Formula	Symmetry	System	Method	Mean density of states in a window of roughly ±0.2 eV centred on E_F [states/eV per atom]
Ir₂Pd	I4/mmm	-1% uniaxial strain along [001]	SCAN	1.169